First-principles data

## PbZn7S7Se (space group P3m1)
SCAN results
remark: doubtful: it includes the strain energy of another functional's geometry
E$_{form}$: -0.84 eV atom⁻¹

## Pb$_3$Cd$_2$S$_5$ (space group I4/mmm)
r2SCAN+rVV10 results
E$_{form}$: -0.73 eV atom⁻¹

## Zn$_3$Hg$_2$Se$_5$ (space group R3m)
DFT-r2SCAN results
E$_{form}$: -0.57 eV atom⁻¹

## AgCu$_2$GaSe$_4$ (space group I-42m)
PBEsol+D3(BJ) results
remark: doubtful: it includes the strain energy of another functional's geometry
E$_{form}$: -0.15 eV atom⁻¹

## Sc$_3$NiZn$_2$ (space group P-3m1)
PET-OMat-S (machine-learned potential) results
E$_{form}$: -0.41 eV atom⁻¹

## RbYCl$_2$Br$_2$ (space group R3m)
PET-OMat-S (machine-learned potential) results
E$_{form}$: -2.13 eV atom⁻¹

## Co10CuPd (space group P-6m2)
DFT (LDA) results
remark: doubtful: it includes the strain energy of another functional's geometry
E$_{form}$: 0.07 eV atom⁻¹

## Au3Ni4 (space group C2/m)
DFT (LDA) results
remark: doubtful: it includes the strain energy of another functional's geometry
E$_{form}$: 0.17 eV atom⁻¹

## Sc$_4$AsTe$_4$ (space group C2/m)
TPSS results
remark: doubtful: it includes the strain energy of another functional's geometry
E$_{form}$: -1.35 eV atom⁻¹

## InGaAlSb3 (space group I4mm)
DFT-PBEsol results
E$_{form}$: 0.05 eV atom⁻¹

## SrCa$_2$TeN$_4$ (space group Pmn2$_1$)
vdW-DF-cx results
E$_{form}$: -0.58 eV atom⁻¹

## HfTi$_3$Ge$_4$ (space group Pmmm)
DFT-r2SCAN results
E$_{form}$: -0.48 eV atom⁻¹

## TiMnSe4 (space group P2/m)
rev-vdW-DF2 results
E$_{form}$: -0.79 eV atom⁻¹

## AgZnGaSe$_3$ (space group Cm)
AM05 results
remark: doubtful: it includes the strain energy of another functional's geometry
E$_{form}$: -0.49 eV atom⁻¹

## ScZnGa (space group P-62m)
PET-OMat-S (machine-learned potential) results
E$_{form}$: -0.43 eV atom⁻¹

## C$_4$H$_5$N$_3$O$_5$ (space group P-1)
DFT (LDA) results
remark: doubtful: it includes the strain energy of another functional's geometry
E$_{form}$: -0.74 eV atom⁻¹

## LaCrRh$_6$ (space group P4/mmm)
DFT-HSE06 results
E$_{form}$: -0.11 eV atom⁻¹

## Au$_2$HgSnS$_2$Te$_2$ (space group Fmm2)
PBEsol+D3(BJ) results
E$_{form}$: -0.06 eV atom⁻¹

## Al$_6$As$_5$Sb (space group P3m1)
MACE-MPA-0+D3(BJ) (machine-learned potential) results
E$_{form}$: -0.35 eV atom⁻¹

## Li$_3$MgCr$_2$Pd$_{18}$ (space group I4mm)
DFT-r2SCAN results
remark: not the ground state
E$_{form}$: -0.25 eV atom⁻¹

## AgZn$_5$ (space group P4/mmm)
DFT-PBEsol results
E$_{form}$: 0.01 eV atom⁻¹

## MgTl$_2$SiTeSe$_3$ (space group Cm)
PET-OMat-S (machine-learned potential) results
E$_{form}$: -0.60 eV atom⁻¹

## BaCa5O6 (space group C2/m)
optB88-vdW results
remark: doubtful: it includes the strain energy of another functional's geometry
E$_{form}$: -3.29 eV atom⁻¹

## Li$_3$ReH$_6$ (space group Fm-3m)
PET-OMat-S (machine-learned potential) results
E$_{form}$: -0.08 eV atom⁻¹

## Pt$_6$Al$_8$Si (space group R-3)
DFT-PBEsol results
E$_{form}$: -0.94 eV atom⁻¹

## Fe5Tl (space group P4/mmm)
DFT-HSE06 results
remark: doubtful: it includes the strain energy of another functional's geometry
E$_{form}$: 0.23 eV atom⁻¹

## CdBi$_2$O$_6$ (space group P-31m)
DFT-r2SCAN results
E$_{form}$: -0.98 eV atom⁻¹

## Fr$_2$CuF$_5$ (space group P4/mmm)
DFT-HSE06 results
remark: doubtful: it includes the strain energy of another functional's geometry
E$_{form}$: -2.20 eV atom⁻¹

## Pd$_6$CuIn$_2$ (space group C2/m)
PET-OMat-S (machine-learned potential) results
E$_{form}$: -0.37 eV atom⁻¹

## ZnSiPSb (space group Cc)
MACE-MPA-0 (machine-learned potential) results
E$_{form}$: -0.12 eV atom⁻¹

## Zr$_3$ReAl$_3$Si$_2$ (space group P-62m)
r2SCAN+rVV10 results
E$_{form}$: -0.63 eV atom⁻¹

## Sr$_2$Rh$_4$NiP$_3$ (space group P-4m2)
MACE-MPA-0 (machine-learned potential) results
E$_{form}$: -0.76 eV atom⁻¹